Simulation summary

HSE06 run on tetragonal Mg5GaSn (P4/mmm), Si_Ga, sublattice concentration 1/8 (remark: doubtful) finished: density of states within about 0.4 eV of the Fermi energy = 0.234 states/eV per atom
LDA run on monoclinic Na3InSb2 (P2_1/c), Sn_Sb (site 3 of 4), sublattice concentration 1/16 (remark: doubtful: it includes the strain energy of another functional's geometry) finished: substitution energy E_sub = 0.95 eV
PBEsol run on cubic Mg6SiCTe2 (Fm-3m) finished: harmonic mean of the directional hole effective masses = 0.233 m_0, G_Hill = 34.00 GPa, Hill Young's modulus EH = 85.14 GPa, largest normal-mode wavenumber at the simulation cell's Brillouin-zone center = 562.8 cm⁻¹, Poisson's ratio νH in the Hill approximation = 0.252, longitudinal wave velocity of the polycrystalline aggregate = 5.419 km/s
SevenNet-l3i5+D3(BJ) (machine-learned potential) run on monoclinic Sn3S4Se2 (C2/m) finished: G_Hill = 17.62 GPa, Hill Young's modulus EH = 44.62 GPa, Poisson's ratio νH in the Hill approximation = 0.266
HSE06 run on orthorhombic Sr2Rh3Sb4 (Fmmm) finished: calculated VBM–CBM gap = 0.00 eV
TASK run on cubic NaCaP (F-43m), (110) slab, film thickness 14.2 Å finished: electron affinity = 0.96 eV
r2SCAN+SOC run on tetragonal Ir2AuSi2 (I4/mmm), (101) slab, film thickness 6.9 Å finished: density of states within about 0.2 eV of the Fermi energy = 0.368 states/eV per atom
HSE06 run on tetragonal LaAg5F8 (I-4m2), Hg_Ag (site 2 of 2), 10% Hg substitution finished: calculated max. energy gap near EF = 1.673 eV, calculated electronic gap between occupied and empty levels = 0.000 eV
HSE06 run on φ-AgIn2 (I4/mcm), Lu_In, sublattice concentration 1/16 finished: density of states within about 0.4 eV of the Fermi energy = 0.338 states/eV per atom
PET-OMAD-S (machine-learned potential) run on orthorhombic Hf3InN (Cmcm), V_In[0], pure-element reservoirs, 30-atom supercell finished: formation energy E_f = 2.48 eV
r2SCAN run on Ba2LaRuO6 (R-3), Rb substituting for Ba, 1 in 6 (remark: not the ground state) finished: total spin moment ms of the cell = 8 Bohr magnetons, largest atomic spin magnetic moment = 1.724 Bohr magnetons
rev-vdW-DF2 run on rhombohedral Na2CaGeBr6 (R3), Te_Br (site 1 of 2), sublattice concentration 1/18 finished: calculated max. energy gap near EF = 2.563 eV, calculated electronic gap between occupied and empty levels = 0.233 eV
HSE06 run on rhombohedral Cs4ZnAs2 (R-3m), (11-20) slab, film thickness 6.2 Å finished: E_vac − E_VBM = 1.92 eV
PBEsol run on FeCo4Si3 (Cmmm) finished: magnetic moment = 0.21 μB/atom
SOGGA run on cubic Mn2FeGa (Fm-3m) finished: calculated VBM–CBM gap = 0.00 eV
r2SCAN run on Si3Ge2Sn (I-4m2), (100) surface, 8.0 Å film, hydrogen-capped finished: calculated VBM–CBM gap = 0.99 eV